Computed values

PtNi3 (space group R-3m), +3% shear strain between [1-100] and [0001] by r2SCAN → lowest q = 0 optical phonon frequency ν$_{opt}$ (minus sign if imaginary) 77.21 cm⁻¹
AuIn$_{2}$ (space group I4/mcm, No. 140) by SevenNet-l3i5 (machine-learned potential) (remark: doubtful: it relaxed to a cell whose proportions differ from the given one's by over 8%) → lowest q = 0 optical phonon frequency ν$_{opt}$ (minus sign if imaginary) 24.91 cm⁻¹
SnS$_{2}$ (tin disulfide) (space group P2$_{1}$/c, No. 14) by HSE06+D3(BJ) → lowest q = 0 optical phonon frequency ν$_{opt}$ (minus sign if imaginary) 38.07 cm⁻¹
Cd2Zn3S5 (space group R3m) by PBEsol → lowest q = 0 optical phonon frequency ν$_{opt}$ (minus sign if imaginary) 32.67 cm⁻¹, directionally averaged lattice thermal conductivity κ$_{L}$ at room temperature 7.727 W/m·K, in-plane (⊥ c) lattice thermal conductivity at room temperature 8.918 W/m·K, mean κ$_{lat}$ of the monoisotopic crystal at room temperature 8.028 W/m·K
Ba$_{3}$HfZr$_{2}$O$_{9}$ (space group P$\bar{3}$m1, No. 164), shear strain of +2.25% between the [0001] and [11$\bar{2}$0] directions by MACE-MPA-0 (machine-learned potential) → lowest q = 0 optical phonon frequency ν$_{opt}$ (minus sign if imaginary) 80.98 cm⁻¹
KCaI2Br (space group P1), +3% biaxial strain in the (001) plane, other dimensions held by PBEsol → lowest q = 0 optical phonon frequency ν$_{opt}$ (minus sign if imaginary) 29.38 cm⁻¹, direction-averaged optical dielectric constant 3.036, long-wavelength refractive index n$_{∞}$ averaged over polarisation directions 1.742
Cu2CrS4 (space group I-42m), at 2 GPa by LDA → lowest q = 0 optical phonon frequency ν$_{opt}$ (minus sign if imaginary) 91.44 cm⁻¹
ordered Mg$_{0.5}$Zn$_{0.5}$S$_{0.25}$Se$_{0.75}$ (space group P3m1, No. 156), ε = +2% along [11$\bar{2}$0], all other strain components zero by PBEsol → lowest q = 0 optical phonon frequency ν$_{opt}$ (minus sign if imaginary) 37.47 cm⁻¹, direction-averaged optical dielectric constant 5.786, long-wavelength refractive index n$_{∞}$ averaged over polarisation directions 2.405
wurtz-stannite Ag$_{2}$CdSiS$_{4}$, shear strain of +2.4% between the [010] and [100] directions by PET-OMAD-S (machine-learned potential) → lowest q = 0 optical phonon frequency ν$_{opt}$ (minus sign if imaginary) 34.94 cm⁻¹
Mg$_{2}$CuAlSe$_{4}$ (space group I$\bar{4}$2m, No. 121), +1.5% (100) biaxial strain by PBEsol → lowest q = 0 optical phonon frequency ν$_{opt}$ (minus sign if imaginary) 63.37 cm⁻¹
ordered Cd$_{0.2}$Zn$_{0.8}$O (space group C2/m, No. 12) by MACE-MPA-0 (machine-learned potential) → lowest q = 0 optical phonon frequency ν$_{opt}$ (minus sign if imaginary) 81.16 cm⁻¹
Pb$_{2}$NH (space group P$\bar{3}$m1, No. 164) by vdW-DF2 → lowest q = 0 optical phonon frequency ν$_{opt}$ (minus sign if imaginary) -236.2 cm⁻¹